Calculations on Sc at the Σ11 STGB (boundary plane (113), tilt axis [1-10]) in fcc Ir (solute coverage of 1.17 nm⁻²) with RPBE (remark: the same calculation in r2SCAN missed its lab check) yield a minimum segregation energy over all sites, relative to the most stable bulk Ir site (negative if bound) of -0.29 eV.